- elementary step *SiH3F → *SiH2F + *H on the Ni/Si-terminated (010) facet of NiSi in the cell setting with b < a < c: harmonic transition-state theory on rev-vdW-DF2 (remark: this method missed its lab check on barriers; a bond is so stretched that an adsorbate may be little more than its pieces; the barrier may be too low, as DFT didn't follow the whole path) log10 of the backward rate constant in s⁻¹ (300 °C, per site at unit coverages) 6.5
- the reaction Si2H6* + F* → SiH3SiH2* + HF* on Si-terminated IrSi(011) (axes b < a < c) precovered with 5.1 F per nm², 1.57 nm² cell: harmonic transition-state theory on optB88-vdW//rev-vdW-DF2 (remark: the same calculation in rev-vdW-DF2 missed its lab check on clean surfaces' barriers; a bond is so stretched that an adsorbate may be little more than its pieces; the barrier may be too high, as the path starts above the reactants' lowest state; the saddle has no imaginary mode on a rigid slab; DFT didn't follow the whole path) log10 of the backward rate constant in s⁻¹ (300 °C, per site at unit coverages) -3.0
- reaction Co(tmeda)(CH3)Cl* → Co(tmeda)Cl* + CH3* on Co(0001), tmeda: tetramethylethylenediamine: harmonic transition-state theory on RPBE//rev-vdW-DF2 (remark: a pose with a barely broken bond is lower; only an estimate, as no saddle converged) log10 of the backward rate constant in s⁻¹ (300 °C, per site at unit coverages) -2.1
- CH3CH2OH(a) → CH3CHOH(a) + H(a) on the Mo(110) surface with a preadsorbed oxygen density of 10.7 atoms/nm², supercell area of 1.12 nm²: harmonic transition-state theory on optB88-vdW//rev-vdW-DF2 (remark: the same calculation in rev-vdW-DF2 missed its lab check on clean surfaces' barriers; the layer rearranges into a lower form than its reference; the layer has a lower arrangement that the search missed) log10 of the backward rate constant in s⁻¹ (300 °C, per site at unit coverages) 3.7
- CH3CH2CH3* → CH3CH2CH2* + H* on Rh(100): harmonic transition-state theory on RPBE//rev-vdW-DF2 log10 of the backward rate constant in s⁻¹ (300 °C, per site at unit coverages) 8.7, log10 of the reaction probability per collision from the gas (300 °C) -10.7
- reaction Zr(cyclo[C(CH3)CHCCHCH])(MeCp)* → Zr(MeCp)* + cyclo[C(CH3)CHCCHCH]* on Al-terminated D023-ZrAl3(110): harmonic transition-state theory on RPBE//rev-vdW-DF2 (remark: the saddle has no imaginary mode on a rigid slab; the barrier may be too low, as DFT didn't follow the whole path; DFT didn't follow the whole path) log10 of the backward rate constant in s⁻¹ (300 °C, per site at unit coverages) 3.7
- reaction AlH2(hfac)* → AlH2* + hfac* on Al/Cu-terminated θ-CuAl2(101), hfac: hexafluoroacetylacetonate: harmonic transition-state theory on r2SCAN+rVV10//rev-vdW-DF2 (remark: the same calculation in rev-vdW-DF2 missed its lab check on barriers; the surface itself rearranges; the saddle has no imaginary mode on a rigid slab; the barrier may be too low, as DFT didn't follow the whole path; DFT didn't follow the whole path) log10 of the backward rate constant in s⁻¹ (300 °C, per site at unit coverages) 5.7
- the reaction SiH2Cl2* → SiH2Cl* + Cl* on Si-terminated Mo3Si(110) precovered with 3.7 PF3 per nm², 1.35 nm² cell: harmonic transition-state theory on optB88-vdW//rev-vdW-DF2 (remark: the same calculation in rev-vdW-DF2 missed its lab check on clean surfaces' barriers; the layer rearranges into a higher form than its reference, and a lower one may exist) log10 of the backward rate constant in s⁻¹ (300 °C, per site at unit coverages) 7.4, log10 of the reaction probability per collision from the gas (300 °C, if the layer doesn't block it) -1.6
- the reaction SiH3CH3* → CH3* + SiH3* on Si-terminated MnP-type RhSi(011) (axes b < a < c) precovered with 4.4 CH2CHCH2 per nm², 1.58 nm² cell: harmonic transition-state theory on rev-vdW-DF2 (remark: this method missed its lab check on clean surfaces' barriers; the layer rearranges into a higher form than its reference, and a lower one may exist; the barrier may be too high, as the path starts above the reactants' lowest state) log10 of the backward rate constant in s⁻¹ (300 °C, per site at unit coverages) -24.0
- reaction TaH2(NH2)Cp2* → TaH(NH2)Cp2* + H* on N-terminated ε-TaN(10-11): harmonic transition-state theory on rev-vdW-DF2 (remark: this method missed its lab check on barriers; an adsorbate's ring lies on the surface, and has nearly left its metal; an H atom lies under the surface at this top, so a lower path may exist) log10 of the backward rate constant in s⁻¹ (300 °C, per site at unit coverages) 0.7
- Pt(CH3)(CO)2(ads) → Pt(CH3)(CO)(ads) + CO(ads) on Pt(111): harmonic transition-state theory on rev-vdW-DF2 (remark: this method missed its lab check on barriers) log10 of the backward rate constant in s⁻¹ (300 °C, per site at unit coverages) 8.6
- the reaction SiH2I2* → SiHI2* + H* on Ru/Si-terminated CsCl-type RuSi(110) precovered with 5.1 I per nm², 0.97 nm² cell: harmonic transition-state theory on r2SCAN+rVV10//rev-vdW-DF2 (remark: the same calculation in rev-vdW-DF2 missed its lab check on clean surfaces' barriers; the layer rearranges into a higher form than its reference, and a lower one may exist) log10 of the backward rate constant in s⁻¹ (300 °C, per site at unit coverages) 8.0
- the reaction Ru(dmpd)* → Ru* + dmpd* on Ru(10-15) precovered with 13.3 O per nm², 1.35 nm² cell, dmpd: 2,4-dimethylpentadienyl: harmonic transition-state theory on RPBE//rev-vdW-DF2 (remark: the layer rearranges into a higher form than its reference, and a lower one may exist; the surface itself rearranges; the search may have missed a lower arrangement of the layer; only an estimate, as no saddle converged) log10 of the backward rate constant in s⁻¹ (300 °C, per site at unit coverages) 2.5